* a-InGaZnO4 (cooling rate 270 K/ps), In atom (bonded to 6 O; 3.61 Å from the defect) at interstitial H (charge -1; as H on metal; nearest metals In at 1.8 Å, In at 1.9 Å, In at 2.6 Å, Zn at 3.2 Å and In at 3.6 Å): DFT-r2SCAN (remark: such values missed their lab check, which had only other elements; a learned potential made the glass; usually not the lowest form at this charge) quadrupole coupling constant C_Q of ¹¹⁵In -93 MHz, electric field gradient asymmetry parameter 0.82